[r2SCAN meta-GGA] MgNbRh2 (Fm-3m), on the lattice of MgNbFe2: Fermi velocity averaged over the Fermi surface = 2.948 10⁵ m/s, second-order elastic constant C12 = 203.4 GPa
[MACE-MPA-0+D3(BJ) (machine-learned potential)] FeGa3 (P42/mnm), ε = +1.5% along [100], all other strain components zero: ΔE vs. the undeformed cell = 1.934 meV/atom, σ (uniaxial, tension positive) = 2.675 GPa